Calculated properties

| Crystal | Symmetry | Functional | Remark | Result |
|---|---|---|---|---|
| Mg₃MoN₄ | Pmn2₁, no. 31 | DFT (r2SCAN) | - | pressure derivative of the band gap 17.0 meV/GPa; calculated bandgap volume deformation potential αV -2.14 eV; calculated volume deformation potential of the minimum direct band gap -1.91 eV; hydrostatic bulk modulus 126 GPa |
| chalcopyrite BeSiN₂ | I4̄2d, no. 122 | DFT (r2SCAN) | - | pressure derivative of the band gap 1.0 meV/GPa; calculated bandgap volume deformation potential αV -0.25 eV; calculated volume deformation potential of the minimum direct band gap -0.25 eV; hydrostatic bulk modulus 238 GPa |
| Sc2Si9B36C | Cm | DFT (r2SCAN) | - | pressure derivative of the band gap -3.0 meV/GPa; calculated bandgap volume deformation potential αV 0.52 eV; hydrostatic bulk modulus 173 GPa |
| natroxalate (Na₂C₂O₄) | - | DFT (r2SCAN) | - | pressure derivative of the band gap -45.0 meV/GPa; calculated bandgap volume deformation potential αV 1.76 eV; calculated volume deformation potential of the minimum direct band gap 1.62 eV; hydrostatic bulk modulus 39.2 GPa |
| Bi3O2S3 | I4/mmm | r2SCAN+rVV10 | - | pressure derivative of the band gap -64.5 meV/GPa; calculated bandgap volume deformation potential αV 4.61 eV; calculated volume deformation potential of the minimum direct band gap 4.59 eV; hydrostatic bulk modulus 71.5 GPa |
| Na₅Dy₄Si₄O₁₆F | I4̄, no. 82 | DFT (r2SCAN) | 4f levels left out | pressure derivative of the band gap 59.6 meV/GPa; calculated bandgap volume deformation potential αV -7.12 eV; calculated volume deformation potential of the minimum direct band gap -7.40 eV; hydrostatic bulk modulus 119 GPa |
| Bi₂TeS₂ | R3̄m, no. 166 | r2SCAN+rVV10 | - | pressure derivative of the band gap -101 meV/GPa; calculated bandgap volume deformation potential αV 3.05 eV; calculated volume deformation potential of the minimum direct band gap 1.40 eV; hydrostatic bulk modulus 30.3 GPa |
| MnPtCl6 | C2 | r2SCAN+U+rVV10 | - | pressure derivative of the band gap -150 meV/GPa; calculated bandgap volume deformation potential αV 2.68 eV; calculated volume deformation potential of the minimum direct band gap 1.47 eV; fractional change in magnetic moment per fractional change in volume 0.00; hydrostatic bulk modulus 17.8 GPa |
| Cu4CoGe2S7 | C2 | DFT (r2SCAN) | - | pressure derivative of the band gap -2.1 meV/GPa; calculated bandgap volume deformation potential αV 0.17 eV; calculated volume deformation potential of the minimum direct band gap 1.19 eV; fractional change in magnetic moment per fractional change in volume 0.20; hydrostatic bulk modulus 83.4 GPa |
| MnInO3 | P63/mmc | r2SCAN+U | - | pressure derivative of the band gap 15.2 meV/GPa; calculated bandgap volume deformation potential αV -2.87 eV; calculated volume deformation potential of the minimum direct band gap -3.66 eV; fractional change in magnetic moment per fractional change in volume 0.34; hydrostatic bulk modulus 189 GPa |
| ordered BaTe₀.₈Se₀.₂ | Immm, no. 71 | r2SCAN+rVV10 | - | pressure derivative of the band gap -57.8 meV/GPa; calculated bandgap volume deformation potential αV 1.94 eV; calculated volume deformation potential of the minimum direct band gap 1.97 eV; hydrostatic bulk modulus 33.6 GPa |
| hexagonal LuFeO₃ | P6₃cm, no. 185 | r2SCAN+U | - | pressure derivative of the band gap -2.1 meV/GPa; calculated bandgap volume deformation potential αV 0.37 eV; calculated volume deformation potential of the minimum direct band gap 0.45 eV; fractional change in magnetic moment per fractional change in volume 0.09; hydrostatic bulk modulus 178 GPa |
| C10H22Br2N2 | C2/c | r2SCAN+rVV10 | - | pressure derivative of the band gap 131 meV/GPa; calculated bandgap volume deformation potential αV -1.60 eV; calculated volume deformation potential of the minimum direct band gap -1.68 eV; hydrostatic bulk modulus 12.2 GPa |
| matteuccite (NaHSO₄·H₂O) | - | DFT (r2SCAN) | - | pressure derivative of the band gap 140 meV/GPa; calculated bandgap volume deformation potential αV -3.88 eV; calculated volume deformation potential of the minimum direct band gap -3.88 eV; hydrostatic bulk modulus 27.7 GPa |
| SnGe₂As₄ | P4̄2m, no. 111 | r2SCAN+rVV10 | - | pressure derivative of the band gap -51.6 meV/GPa; calculated bandgap volume deformation potential αV 2.73 eV; calculated volume deformation potential of the minimum direct band gap 2.73 eV; hydrostatic bulk modulus 52.9 GPa |
| Sr₈V₆O₁₉ | C2, no. 5 | r2SCAN+U | - | pressure derivative of the band gap -21.6 meV/GPa; calculated bandgap volume deformation potential αV 3.04 eV; fractional change in magnetic moment per fractional change in volume 0.28; hydrostatic bulk modulus 141 GPa |
| Cu3TaTeSe2S | Cm | DFT (r2SCAN) | - | pressure derivative of the band gap -25.4 meV/GPa; calculated bandgap volume deformation potential αV 0.99 eV; calculated volume deformation potential of the minimum direct band gap 1.19 eV; hydrostatic bulk modulus 38.8 GPa |
| BaMnF₆ | R3̄, no. 148 | r2SCAN+U | - | pressure derivative of the band gap -13.5 meV/GPa; calculated bandgap volume deformation potential αV 0.33 eV; calculated volume deformation potential of the minimum direct band gap 0.02 eV; fractional change in magnetic moment per fractional change in volume 0.03; hydrostatic bulk modulus 24.4 GPa |
| SrY₂S₄ | Pnma, no. 62 | DFT (r2SCAN) | - | pressure derivative of the band gap -47.6 meV/GPa; calculated bandgap volume deformation potential αV 2.97 eV; calculated volume deformation potential of the minimum direct band gap 2.97 eV; hydrostatic bulk modulus 62.3 GPa |
| Rb2CrF6 | Fm-3m | r2SCAN+U | - | pressure derivative of the band gap -12.1 meV/GPa; calculated bandgap volume deformation potential αV 0.25 eV; calculated volume deformation potential of the minimum direct band gap 0.17 eV; fractional change in magnetic moment per fractional change in volume 0.01; hydrostatic bulk modulus 20.8 GPa |
| CuC3N3H4Br | P-1 | r2SCAN+rVV10 | - | pressure derivative of the band gap 2.4 meV/GPa; calculated bandgap volume deformation potential αV -0.05 eV; calculated volume deformation potential of the minimum direct band gap -0.50 eV; hydrostatic bulk modulus 19.2 GPa |
| C₆H₄Cl₃CsN₂O₃ | P2₁/m, no. 11 | r2SCAN+rVV10 | - | pressure derivative of the band gap -123 meV/GPa; calculated bandgap volume deformation potential αV 2.30 eV; calculated volume deformation potential of the minimum direct band gap 2.26 eV; hydrostatic bulk modulus 18.7 GPa |
| Ba₂ThMg₂Bi₄ | C2/m, no. 12 | r2SCAN+rVV10 | - | pressure derivative of the band gap -58.1 meV/GPa; calculated bandgap volume deformation potential αV 2.29 eV; calculated volume deformation potential of the minimum direct band gap 2.25 eV; hydrostatic bulk modulus 39.4 GPa |
| Ca₂SnS₃ | Immm, no. 71 | DFT (r2SCAN) | - | pressure derivative of the band gap -40.8 meV/GPa; calculated bandgap volume deformation potential αV 2.46 eV; calculated volume deformation potential of the minimum direct band gap 2.45 eV; hydrostatic bulk modulus 60.3 GPa |